First-principles data

When MgSi2Se5 [Cmcm, orthorhombic] is calculated with r2SCAN+rVV10, the ΔEf is -0.72 eV per atom.
We ran r²SCAN on Li5BiO [Cmme] and found that its theoretical density is 4.00 g/cm3 and its cohesive energy is 2.98 eV per atom.
We ran r2SCAN+rVV10 on PtHf2S5 [P-1] and found that its volume is 22.3 Å³/atom.
When Sc2Ag3 [I4/mmm, tetragonal] is calculated with r²SCAN, the volume is 19.1 Å³/atom.
When La4CoFeTi2Ge2N6 [P-4m2, tetragonal] is calculated with PBEsol, the total magnetic moment per atom is 0.00 μ_B/atom.
When a (001) slab of Cs3BaInSn3 [C2/c, monoclinic] is calculated with r²SCAN (remark: may be polar), the γ_surf is 0.28 J/m^2.
We ran r2SCAN+U on ludwigite-type NiCoFeO2(BO3) and found that its ΔEf is -1.80 eV per atom.
We ran r²SCAN on Nd2EuVSe6 [P21212, orthorhombic] and found that its theoretical density is 6.44 g/cm3, its E_hull (compound itself excluded from the hull) is 38 meV atom⁻¹ and its Fermi-level density of states is 0.56 per eV per atom.
We ran r2SCAN+U on Al2VO4 [R-3m] and found that its total magnetic moment per atom is 0.00 μ_B/atom.
We ran r2SCAN+rVV10 on Al2RhSe5 [Pmn21, orthorhombic] and found that its theoretical density is 5.05 g/cm3, its E_hull (compound itself excluded from the hull) is 79 meV atom⁻¹, its cohesive energy is 4.09 eV per atom and its Fermi-level density of states is 0.23 per eV per atom.
When cavoite (CaV3O7) is calculated with r2SCAN+U, the theoretical density is 3.53 g/cm3 and the E_hull (compound itself excluded from the hull) is 1 meV atom⁻¹.
We ran r2SCAN+rVV10 on ordered MgTe0.5Se0.5 [P-4m2, tetragonal] and found that its total magnetic moment per atom is 0.00 μ_B/atom.
We ran r2SCAN+rVV10 on CuHg3AlO5 [P1, triclinic] and found that its volume is 13.7 Å³/atom.
We ran PBEsol on NbCo3P2 [Amm2, orthorhombic] and found that its volume is 11.5 Å³/atom.
When KCo4O8 [I4/m, tetragonal] (j: 1.25, double counting: following, bands: r2scan, kelvin: 600) is calculated with r2SCAN+DMFT at 600 K with J = 1.25 eV, the percentage of magnetic-ion-derived states at the poorer edge of the DMFT gap Eg, reported as 0 if Eg is zero or set by a wide band is 0.00 %.
We ran r²SCAN on CoNi2Ge2 [Cmcm, orthorhombic] and found that its ΔEf is -0.15 eV per atom.
When ZnGa(CN2)N [P2221, orthorhombic] is calculated with r2SCAN+rVV10, the ΔEf is -0.27 eV per atom.
We ran r²SCAN on Na3LiFe4O12 [R3, rhombohedral] and found that its ΔEf is -1.51 eV per atom.
When CsCuHfS3 [Cmcm, orthorhombic] (reaction: release_S) is calculated with the RPA on a reaction (on r2SCAN's orbitals, with some energies from r2SCAN) (remark: with the correction of another form of a product), the RPA-calculated energy change on liberating solid sulfur is 1.83 eV per S atom.
We ran r2SCAN+rVV10 on SiTeS4 [P-1] and found that its volume is 27.1 Å³/atom.
When TiGeO2 [Cmmm, orthorhombic] is calculated with r2SCAN+U, the theoretical density is 4.59 g/cm3, the E_hull (compound itself excluded from the hull) is 197 meV atom⁻¹ and the Fermi-level density of states is 0.21 per eV per atom.
When CsCe(BO3)(CN2) [P-1, triclinic] is calculated with r2SCAN+rVV10, the ΔEf is -1.96 eV per atom.
We ran r²SCAN on LaGa3O6 [Pnma, orthorhombic] and found that its volume is 11.3 Å³/atom.
When Y4Co19Ir [Cmmm] is calculated with r²SCAN, the volume is 14.0 Å³/atom.